Simulation summary

Calculations on SrMg6In6 (C2/m) with r2SCAN+rVV10 yield a density of states within about 0.4 eV of the Fermi level of 0.352 states/eV per atom.

Calculations on the (10-11) surface of Ru2Pt3 (R-3m) (4.7 Å thick layer) with r²SCAN yield a work function of 5.21 eV.

Calculations on the (110) surface of Ti4FeRh (P4/mmm) (8.5 Å thick layer) with HSE yield a work function of 4.25 eV.

With r²SCAN, we obtain for substitutional Pb on the Pd site in PdSe2 (Pa-3) (6.25% Pb doping) a lattice constant a of 6.296 Å, a mean distance from the doped site to its 6 nearest neighbours of 2.972 Å and a change in volume per atom of 2.932 %.

Calculations on the (110) surface of Gd2Ge2O7 (C2/m) (11.1 Å thick layer) with rigid-ion Morse (force field) yield a surface energy of 0.90 J/m².

Calculations on Sc2GeN (P6_3/mmc) with r²SCAN yield a density of states within about 0.2 eV of the Fermi level of 0.277 states/eV per atom.

With HSEsol, we obtain for an ultrathin sheet of ordered Sb2S0.5Te2.5 (Cm) (number of layers: 1) (remark: doubtful) an ionization potential of 5.18 eV.

With optB88-vdW, we obtain for V4Rh (C2/m) a density of states within about 0.2 eV of the Fermi level of 0.873 states/eV per atom.